Q: What does DFT (r2SCAN) give for the (0001) surface of Sc4AgZn3 (R-3m)?
A: The work function Φ is 3.18 eV.

Q: What does DFT (r2SCAN) give for Er2Rh3Ga5(101) (Ibam)?
A: The work function Φ is 4.03 eV.